Calculated properties

The (100) surface of platinum tin sulfide (PtSnS) [Pca21] (9.2 Å thin film) was studied in r2SCAN, where its surface formation energy equals 1.07 J m-2.

The (10-10) surface of Mg5In intermetallic [R32] (6.3 Å thin film) was studied in HSE06 (remark: doubtful: it includes the strain energy of another functional's geometry), where its surface formation energy equals 0.73 J m-2.

Within HSE06, the (001) surface of titanium tantalum germanide (TiTa2Ge6) [C222] (13.5 Å thin film) (remark: doubtful: it includes the strain energy of another functional's geometry) is found to have a surface formation energy of 2.19 J m-2.

Within SG4, the (001) surface of PtCuAl4 intermetallic [C2/m] (7.0 Å thin film) (remark: doubtful: it includes the strain energy of another functional's geometry) is found to have a surface formation energy of 1.97 J m-2.

Within HSE06, the (001) surface of NbRhNi2 [Pmmn] (13.8 Å film) (remark: doubtful: it includes the strain energy of another functional's geometry) is found to have a surface formation energy of 2.79 J m-2.

Within r2SCAN, the (100) surface of Ag3CuIn [Pnma] (10.5 Å film) is found to have a surface formation energy of 1.09 J m-2.

The (0001) surface of MoZn3 intermetallic [P63/mmc] (11.1 Å thin film) was studied in MACE-MPA-0 (machine-learned potential), where its surface formation energy equals 1.27 J m-2.

The (110) surface of MnFe2Ga intermetallic [Fm-3m] (7.9 Å thin film) was studied in MACE-MPA-0 (machine-learned potential) (remark: not the ground state), where its surface formation energy equals 1.73 J m-2.